Simulation summary

Compound	Symmetry	Case	Theory	Remark	Result
intermetallic RhPt3	#221	under biaxial strain of +2.4% in the (001) plane	LAK	-	average DOS within approximately ±0.2 eV of the Fermi level 1.844 states/eV per atom; average Fermi velocity 3.219 10⁵ m/s; strain energy 11.14 meV per atom; average in-plane stress (tensile positive) 4.439 GPa
orthorhombic IrSi	-	-	LAK	-	average DOS within approximately ±0.2 eV of the Fermi level 0.393 states/eV per atom
intermetallic YAuZn4	#216	using the YRhZn4 cell parameters	WC	-	average DOS within approximately ±0.2 eV of the Fermi level 0.571 states/eV per atom
1T-TiSe2	-	uniaxial [11-20] strain of -0.75%	HSE06+D3(BJ)	-	average DOS within approximately ±0.2 eV of the Fermi level 0.097 states/eV per atom
VCrPt6	P4/mmm	+1.5% biaxial strain in the (001) plane, other dimensions held	PBEsol	-	average DOS within approximately ±0.2 eV of the Fermi level 0.994 states/eV per atom; near-E_F spin polarization 54.59 %; largest atomic spin magnetic moment 3.068 μB; strain energy 11.55 meV per atom; average in-plane stress (tensile positive) 8.134 GPa
intermetallic IrNi6	#166	-	r2SCAN	-	average DOS within approximately ±0.2 eV of the Fermi level 1.227 states/eV per atom; near-E_F spin polarization -65.94 %; largest atomic spin magnetic moment 0.869 μB
Hf2TaSe6	R-3	+1.6% biaxial strain in the (0001) plane	vdW-DF	-	average DOS within approximately ±0.2 eV of the Fermi level 0.490 states/eV per atom
Pt5NiPdSi2	I-4m2	-0.5% biaxial strain in the (001) plane	r2SCAN	-	average DOS within approximately ±0.2 eV of the Fermi level 0.620 states/eV per atom; strain energy 0.516 meV per atom; average in-plane stress (tensile positive) -1.183 GPa
intermetallic MgMnZn	#129	-	HSE06	-	average DOS within approximately ±0.2 eV of the Fermi level 0.472 states/eV per atom
FePdNi4	C2/m	-	PBEsol	-	average DOS within approximately ±0.2 eV of the Fermi level 0.921 states/eV per atom; near-E_F spin polarization -66.08 %; largest atomic spin magnetic moment 2.835 μB
Rb4PtAs2	R-3m	at 4.5 GPa	LDA	-	average DOS within approximately ±0.2 eV of the Fermi level 0.775 states/eV per atom
SnGe2Pb2	#44	-	r2SCAN	-	average DOS within approximately ±0.2 eV of the Fermi level 0.168 states/eV per atom
Au2AgCu2In	P-6m2	-	optB88-vdW	-	average DOS within approximately ±0.2 eV of the Fermi level 0.291 states/eV per atom
calcium palladium gallium germanide Ca3PdGa3Ge2	#189	-	WC	-	average DOS within approximately ±0.2 eV of the Fermi level 0.321 states/eV per atom
intermetallic FePd3Cu	#63	-	HISS	doubtful: it relaxed to a cell whose proportions differ from the given one's by over 8%	average DOS within approximately ±0.2 eV of the Fermi level 0.249 states/eV per atom; near-E_F spin polarization -10.93 %; largest atomic spin magnetic moment 3.666 μB
vanadium chromium germanide V3Cr3Ge2	#25	shear strain of +4.5% between the [010] and [001] directions	LDA	-	average DOS within approximately ±0.2 eV of the Fermi level 0.491 states/eV per atom